compound	symmetry	system	functional	DFT-RPBE adsorption energy Ead of molecularly adsorbed CO₂ [eV]
AlCrFeO₄	P4₁22, #91	(001) surface	RPBE	-0.08